Simulation summary

| Formula | Space group | Method | Incompressibility [GPa] |
|---|---|---|---|
| cubic rubidium molybdenum oxide (Rb₆Mo₂O₉) | Fm-3m | r²SCAN | 26 |
| tetragonal zirconium copper silicide (ZrCuSi₂) | P4/nmm | r²SCAN | 137 |
| triclinic KCa₃CeV₃O₁₃ | P-1 | r²SCAN+U | 80 |
| orthorhombic Pd-Pt-Cd-Pb compound PdPtCdPb | Cmcm | r²SCAN | 114 |
| GeP3 | R-3m | r²SCAN+rVV10 | 57 |
| rhombohedral K₃Sr₅Ge₄Ta₄O₂₄ | R-3m | r²SCAN | 174 |
| tetragonal scandium platinum telluride (Sc₅Pt₂₆Te₁₀) | I4 | r²SCAN | 64 |
| tetragonal Ba₂Sc₈Ni₇Sb₈S₂ | P-4m2 | r²SCAN | 84 |
| monoclinic hafnium titanium nitride (HfTi₄N₄) | C2/c | r²SCAN | 236 |
| trigonal GaPHF | P-3m1 | r²SCAN+rVV10 | 25 |
| cubic Ti-Ni-Pd compound Ti₆NiPd | F4₁32 | r²SCAN | 137 |
| tetragonal Li₂WSiN₄ | I-42m | r²SCAN+rVV10 | 124 |
| tetragonal V-Ru-Au compound V₂RuAu | P4/nmm | r²SCAN | 182 |
| Lu11Y11Ag2O36 | P1 | r²SCAN | 145 |
| CsThIr4Ge4 | P4/nmm | r²SCAN | 63 |
| monoclinic Bi₂O₂(SO₄) | C2/c | r²SCAN | 92 |
| O1-NiO2 | P-3m1 | r²SCAN+U+rVV10 | 85 |
| Cr8Se13 | P-1 | r²SCAN | 56 |
| tetragonal nickel manganese oxide (NiMn₄O₅) | I4/m | r²SCAN+U | 169 |
| monoclinic ordered AgGa₁.₅Al₀.₅O₄H | Pm | r²SCAN | 140 |
| triclinic Ba₂Sr₆AlV₃O₁₆ | P-1 | r²SCAN+U | 122 |
| tetragonal Ti-Rh-Sn-Bi compound TiRh₄SnBi₂ | I4/mmm | r²SCAN | 111 |
| Co2HgAs2 | I4/mmm | r²SCAN | 26 |
| orthorhombic Ca₅Al₂Si₂N₈ | Pbcn | r²SCAN | 137 |
| monoclinic yttrium bismuth scandium oxide (YBi₂ScO₈) | C2 | r²SCAN+rVV10 | 145 |
| orthorhombic thallium hafnium oxide (Tl₂HfO₃) | Pnma | r²SCAN | 37 |
| HfTi2Fe6Si3 | Immm | r²SCAN+rVV10 | 248 |
| InAl7N8 | Cm | r²SCAN | 199 |
| monoclinic BaMg₃Ga₂Ge₂O₁₀ClF | P2₁ | r²SCAN | 89 |
| rhombohedral Sc₆TeO₁₂ | R-3 | r²SCAN | 178 |
| Ta5Ni21Pt5Te10 | I4 | r²SCAN | 69 |
| monoclinic calcium scandium indium telluride (CaSc₇In₈Te₁₆) | C2/m | r²SCAN+rVV10 | 39 |